Calculated properties

Crystal & Case & Theory & Remark & Number of contacts from film H to electrode Ru, normalized by interface area [per nm²] & Minimum distance between H in the film and Ru in the electrode [Å] & Average length of interfacial contacts between H atoms of the film and Ru atoms of the electrode [Å] & Number of contacts from film O to electrode Ru, normalized by interface area [per nm²] & Minimum distance between O in the film and Ru in the electrode [Å] & Average length of interfacial contacts between O atoms of the film and Ru atoms of the electrode [Å] \\
\hline
shorted metal-ferroelectric-metal structure of Pca2_1 ZrO$_{2}$(111) with Ru(0001) as top and bottom electrodes & 6 cation planes thick, hcp Ru strained to fit the film, abrupt single-domain model, polarization counted from cubic fluorite, with 1/2 O added and 1/2 H added for each outermost cation at its top interface, polarized away from the top interface, at the interface that the polarization points away from & r²SCAN+rVV10 & not checked against measurements & 6.6 & 1.81 & 1.86 & 17.5 & 2.01 & 2.17 \\